Computed values

Within B3LYP-D4/C-PCM, the first transition state in the aqueous oxidation of the Si-Ge bond of Si(GeH3)2(OH)-GeH3 (a cluster model of SiGe) by peracetic acid (3 further explicit waters, etchant at 1 mol/L, multistep oxidation; at this point: Si-O forms and 2 H transfers) is found to have a Si(central)–Ge(leaving) bond length of 2.408 Å, a magnitude of the imaginary frequency ν‡ of 80 cm-1, a r(Si–O, forming) of 2.188 Å and an angle between the forming bond and the leaving-group bond of 80 °.
Within B3LYP-D4/C-PCM, the first intermediate in the aqueous cleavage of the Si-Ge bond of Si(GeH3)2(OH)-GeH3 (a cluster model of SiGe) by F⁻ (3 further explicit waters, etchant at 1 mol/L, associative path; at this point: adduct) is found to have a Si(central)–Ge(leaving) bond length of 2.526 Å, a Si–F distance to the incoming group of 1.823 Å and an entering group–reaction centre–leaving group bond angle of 175 °.
Within B3LYP-D4/C-PCM, the third transition state in the aqueous cleavage of the Si-Ge bond of Si(GeH3)(OH)2-GeH3 (a cluster model of SiGe) by OH⁻ (3 further explicit waters, etchant at 1 mol/L, associative path; at this point: H transfer) is found to have a Si(central)–Ge(leaving) bond length of 4.099 Å and a magnitude of the imaginary frequency ν‡ of 1428 cm-1.
the third TS of the aqueous SiH(OH)$_2$-GeH$_3$ + HF reaction (Si-Ge bond-breaking pathway, cluster model of SiGe) (3 further explicit waters, etchant at 1 mol/L, associative path; at this point: H transfer) was studied in B3LYP-D4/C-PCM, where its Si(central)–Ge(leaving) bond length equals 4.462 Å and its magnitude of the imaginary frequency ν‡ equals 368 cm-1.
Within B3LYP-D4/C-PCM, the first transition state in the aqueous cleavage of the Si-Ge bond of SiH2(OH)-Ge(GeH3)3 (a cluster model of SiGe) by OH⁻ (3 further explicit waters, etchant at 1 mol/L, associative path; at this point: Si-O forms) is found to have a Si(central)–Ge(leaving) bond length of 2.389 Å, a magnitude of the imaginary frequency ν‡ of 94 cm-1, a r(Si–O, forming) of 2.678 Å and an angle between the forming bond and the leaving-group bond of 84 °.
Within B3LYP-D4/C-PCM, the intermediate in the aqueous oxidation of the Si-Ge bond of Si(GeH3)2F-GeH3 (a cluster model of SiGe) by H2O2 (3 further explicit waters, etchant at 1 mol/L, multistep oxidation; at this point: adduct) is found to have a Si(central)–Ge(leaving) bond length of 2.400 Å, a Si–O distance to the incoming group of 1.924 Å and an entering group–reaction centre–leaving group bond angle of 92 °.
the first intermediate in the aqueous cleavage of the Si-Ge bond of SiH2(GeH3)-GeH3 (a cluster model of SiGe) by water (3 further explicit waters, in pure water, associative path; at this point: adduct) was studied in B3LYP-D4/C-PCM, where its Si(central)–Ge(leaving) bond length equals 2.394 Å, its Si–O distance to the incoming group equals 1.850 Å and its entering group–reaction centre–leaving group bond angle equals 93 °.
the first transition state in the aqueous oxidation of the Si-Ge bond of SiH(GeH3)(SiH3)-GeH3 (a cluster model of SiGe) by H2O2 (3 further explicit waters, etchant at 1 mol/L, multistep oxidation; at this point: Si-O forms and 2 H transfers) was studied in B3LYP-D4/C-PCM, where its Si(central)–Ge(leaving) bond length equals 2.536 Å, its magnitude of the imaginary frequency ν‡ equals 536 cm-1, its r(Si–O, forming) equals 1.984 Å and its angle between the forming bond and the leaving-group bond equals 176 °.
the first intermediate in the aqueous cleavage of the Si-Ge bond of SiH3-GeH3 (a cluster model of SiGe) by F⁻ (3 further explicit waters, etchant at 1 mol/L, associative path; at this point: adduct) was studied in B3LYP-D4/C-PCM, where its Si(central)–Ge(leaving) bond length equals 2.512 Å, its Si–F distance to the incoming group equals 1.898 Å and its entering group–reaction centre–leaving group bond angle equals 180 °.
Within B3LYP-D4/C-PCM, the third transition state in the aqueous oxidation of the Si-Ge bond of SiH2(OH)-Ge(GeH3)3 (a cluster model of SiGe) by peracetic acid (3 further explicit waters, etchant at 1 mol/L, multistep oxidation; at this point: Si-O forms, Ge-O forms, Si-Ge breaks and O-O breaks) is found to have a Si(central)–Ge(leaving) bond length of 2.511 Å, a magnitude of the imaginary frequency ν‡ of 470 cm-1, a r(Si–O, forming) of 2.836 Å and an angle between the forming bond and the leaving-group bond of 104 °.
Within B3LYP-D4/C-PCM, the second transition state in the aqueous oxidation of the Si-Ge bond of SiH(GeH3)F-GeH3 (a cluster model of SiGe) by peracetic acid (3 further explicit waters, etchant at 1 mol/L, multistep oxidation; at this point: Ge-O forms, Si-Ge breaks, O-O breaks and 2 H transfers) is found to have a Si(central)–Ge(leaving) bond length of 2.493 Å and a magnitude of the imaginary frequency ν‡ of 493 cm-1.
Within B3LYP-D4/C-PCM, the second transition state in the aqueous oxidation of the Si-Ge bond of SiF3-GeH3 (a cluster model of SiGe) by peracetic acid (3 further explicit waters, etchant at 1 mol/L, multistep oxidation; at this point: Ge-O forms, Si-Ge breaks, O-O breaks and H transfer) is found to have a Si(central)–Ge(leaving) bond length of 2.481 Å and a magnitude of the imaginary frequency ν‡ of 456 cm-1.